Computed values

| crystal | symmetry | case | method | remark | result |
|---|---|---|---|---|---|
| SnCl$_4$ | P2/c | - | PBE+D3(BJ) | doubtful | directional harmonic mean hole mass ⟨1/m$_h$*⟩⁻¹ 2.018 mₑ |
| ZrSn$_3$S$_8$ | R$\bar{3}$m | -1% uniaxial strain parallel to [0001] | RPBE | - | directional harmonic mean hole mass ⟨1/m$_h$*⟩⁻¹ 1.090 mₑ; strain energy 0.548 meV atom⁻¹; σ (uniaxial, tension positive) -0.692 GPa |